Simulation summary

r2SCAN meta-GGA predicts that Sb incorporated on the Zn sublattice in wurtzite zinc monoxide has a number of unpaired spins in charge state +3 of 0.0, a number of unpaired spins in charge state +2 of 1, a number of unpaired spins in charge state +1 of 0.0 and a Sb local moment for q = +2 (PAW sphere) of 0.14 Bohr magnetons.